DFT results

We ran HSE06 on r2SCAN geometries on an In atom (with a share of the trapped electrons; neighbours O at 2.18, 2.19, 2.31 and 2.32 Å; nearest metal In at 2.89 Å; 3.76 Å from the defect) at interstitial H (charge -1; as a hydroxyl; nearest metals Ga at 2.3 Å, Zn at 2.4 Å, Zn at 2.5 Å, Zn at 2.5 Å and In at 3.1 Å) in amorphous In-Ga-Zn oxide (In:Ga:Zn = 1:1:2) (remark: such values missed their lab check, which had only other elements; a learned potential made the glass; it may ionize in a larger cell; metals trap two of the electrons, and in HSE06 such forms are almost never as stable as charge +1) and found that its C_Q (e²qQ/h) of ¹¹⁵In is -298 MHz and its quadrupole asymmetry parameter η is 0.14.
When sulfur substituted for one titanium atom lying 4.2 Å beneath the aluminum-terminated (110) surface of gamma TiAl (orientation given in four-atom-cell notation) is calculated with RPBE on rescaled rev-vdW-DF2 geometries (remark: the same calculation in rev-vdW-DF2 missed its lab check on pure metals), the substitution energy ΔE_sub (S reservoir: H₂S gas minus H₂, Ti reservoir: solid Ti) is 0.68 eV.
When substitutional phosphorus on the gallium site (PGa) in monoclinic Ga₂O₃ (Ga(tet) site, defect charge +2, N_def = 1e20 cm⁻³, free-carrier scattering not included, axis lengths b < c < a) is calculated with PBEsol (partly with r2SCAN force constants) + T-matrix and Boltzmann transport (remark: the same calculation in r2SCAN missed its lab check on dopants that give free carriers; the defect's scattering is probably a little low), the lattice contribution to the thermal conductivity parallel to a at 300 K is 11.1 W m⁻¹ K⁻¹, the κph (∥ b, T = 300 K) is 17.5 W m⁻¹ K⁻¹ and the lattice thermal conductivity κL along c* at 300 K is 14.5 W m⁻¹ K⁻¹.
We ran scalar-relativistic r2SCAN on the isolated neutral Mg–Cr diatomic system (lowest state found, repulsive part of V(R), classical collision of moving Mg with stationary Cr, lab-frame projectile energy) (remark: not checked against measurements) and found that its stopping cross section due to elastic nuclear collisions at 147 eV is 192 eV Å², its stopping cross section due to elastic nuclear collisions at 440 eV is 314 eV Å², its stopping cross section due to elastic nuclear collisions at 1467 eV is 469 eV Å² and its stopping cross section due to elastic nuclear collisions at 4402 eV is 638 eV Å².